SnPb3Te4 (space group Pm-3m, No. 221) was studied in SevenNet-l3i5 (machine-learned potential) (remark: doubtful: the cell and its end members may not have kept one structure), where its alloy formation enthalpy from the Fm-3m parent compounds SnTe and PbTe equals 2.285 meV atom⁻¹.